Hf$_{2}$Sc$_{3}$N$_{4}$ in C2/m, (31-2)-oriented surface by DFT (r2SCAN) => surface energy σ 1.48 J m⁻²
VBaO$_{3}$Cl in Pnma, (102)-oriented surface by DFT (r2SCAN) => surface energy σ 0.44 J m⁻²
majindeite (Mo$_{3}$Mg$_{2}$O$_{8}$), (0001)-oriented surface by DFT (r2SCAN) (remark: may be polar) => surface energy σ 1.33 J m⁻²
Tl2CuVSe4 in C2, (100) surface by r²SCAN+rVV10 => surface energy σ 0.30 J m⁻²
Ta$_{2}$Ti$_{2}$Cu$_{3}$O$_{12}$ in Pn-3, (211)-oriented surface by r²SCAN+U (remark: may be polar) => surface energy σ 1.49 J m⁻²
lithium nitride in P6$_{3}$/m, (21-30)-oriented surface by DFT (r2SCAN) => surface energy σ 0.64 J m⁻²
Mn$_{2}$Bi$_{3}$SbSeS$_{7}$ in P2$_{1}$/m, (103)-oriented surface by r²SCAN+rVV10 => surface energy σ 0.51 J m⁻²
Co$_{4}$Fe$_{3}$Mn in Im-3m, (310)-oriented surface by DFT (r2SCAN) => surface energy σ 2.91 J m⁻²
TaGa$_{4}$Zn$_{8}$Sb$_{3}$N$_{16}$ in P1, (010)-oriented surface by DFT (r2SCAN) => surface energy σ 1.38 J m⁻²
ReW$_{3}$Zr$_{2}$ in P6$_{3}$/mmc, (11-23)-oriented surface by DFT (r2SCAN) => surface energy σ 3.19 J m⁻²
NaBa2SrCaB3N6 in C2/m, (010) surface by DFT (r2SCAN) (remark: may be polar) => surface energy σ 1.16 J m⁻²
Sc$_{9}$Cu$_{5}$Tl$_{4}$S$_{18}$ in P31m, (0001)-oriented surface by r²SCAN+rVV10 => surface energy σ 0.19 J m⁻²
TiGe$_{23}$N$_{32}$ in P-43m, (100)-oriented surface by DFT (r2SCAN) => surface energy σ 1.88 J m⁻²
Zn$_{2}$HgSi$_{3}$As$_{6}$ in Fdd2, (132)-oriented surface by DFT (r2SCAN) => surface energy σ 0.71 J m⁻²
SnAgNaTe$_{2}$ in Pnma, (111)-oriented surface by r²SCAN+rVV10 (remark: perhaps lowered by a distortion) => surface energy σ 0.42 J m⁻²
elpasolite CrNaRb$_{2}$F$_{6}$, (111)-oriented surface by r²SCAN+U => surface energy σ 0.52 J m⁻²
SnGaLi in P6$_{3}$mc, (10-11)-oriented surface by DFT (r2SCAN) => surface energy σ 0.71 J m⁻²
Rh2AlSn in P4/mmm, (001) surface by DFT (r2SCAN) => surface energy σ 0.70 J m⁻²
CaBaSiO$_{4}$ in P3, (11-20)-oriented surface by DFT (r2SCAN) => surface energy σ 0.98 J m⁻²
Ga$_{2}$CuMg in Cmcm, (010)-oriented surface by DFT (r2SCAN) => surface energy σ 0.99 J m⁻²
PbCuSm in P6$_{3}$mc, (0001)-oriented surface by DFT (r2SCAN) => surface energy σ 1.31 J m⁻²
Zn$_{3}$LaAs$_{3}$ in P-3m1, (0001)-oriented surface by DFT (r2SCAN) => surface energy σ 0.21 J m⁻²
brannerite-type magnesium metavanadate, (20-1)-oriented surface by r²SCAN+U+rVV10 => surface energy σ 1.07 J m⁻²
NaReN2 in P63/mmc, (11-28) surface by r²SCAN+rVV10 => surface energy σ 2.00 J m⁻²
cubic SrSnO3 in Pm-3m, (211) surface by DFT (r2SCAN) => surface energy σ 1.47 J m⁻²
Al$_{2}$MgCaSi$_{2}$N$_{6}$ in Pc, (101)-oriented surface by DFT (r2SCAN) (remark: may be polar) => surface energy σ 1.98 J m⁻²
MoMnN$_{2}$ in Pbcm, (012)-oriented surface by DFT (r2SCAN) => surface energy σ 2.24 J m⁻²
ordered Ta$_{0.5}$Nb$_{0.5}$N in P-6m2, (10-10)-oriented surface by DFT (r2SCAN) => surface energy σ 2.49 J m⁻²
C$_{51}$O in R3, (11-20)-oriented surface by DFT (r2SCAN) => surface energy σ 4.29 J m⁻²
CuGe$_{10}$MoTe$_{8}$Se$_{4}$ in P3m1, (10-11)-oriented surface by r²SCAN+rVV10 => surface energy σ 0.42 J m⁻²
OsRu$_{2}$Zr$_{3}$B$_{3}$ in P2/m, (201)-oriented surface by DFT (r2SCAN) => surface energy σ 2.94 J m⁻²
GaNi$_{3}$GeSi$_{4}$ in P3m1, (10-11)-oriented surface, treated as non-magnetic by DFT (r2SCAN) => surface energy σ 1.11 J m⁻²